Simulation summary

HSE06 hybrid DFT run on interstitial O in amorphous InGaZnO4 of low density (5.53 g/cm³), at a site where it rests at charge 0 as a peroxide ion, with O bonded to Zn at 2.06 Å, Ga at 2.23 Å, In at 2.43 Å, and O bonded to Zn at 2.03 Å, In at 2.19 Å, Fermi level at the conduction band minimum, against ½O2 (remark: a learned potential made the glass; not checked against measurements, and a related check on crystals missed; a single hole may be bound too weakly; one site in one model) finished: charged-state formation energy (q = -1) = -0.04 eV
rev-vdW-DF2 run on C₂H₅* on Mo(111) (remark: this method missed its lab check) finished: formation energy relative to CH₄(g) and H₂(g) = 0.62 eV
RPBE//rev-vdW-DF2 run on CH₂C(C)C(C)CHCHC* on Ru(0001) (remark: the same calculation in rev-vdW-DF2 missed its lab check) finished: formation energy relative to CH₄(g) and H₂(g) = 10.24 eV
rev-vdW-DF2 run on cyclic adsorbate cyclo[CCH(O)CH₂CH₂CCHCH₂CH] on a Rh(111) slab (remark: this method missed its lab check) finished: energy of formation from H₂O(g), CH₄(g) and H₂(g) = 7.22 eV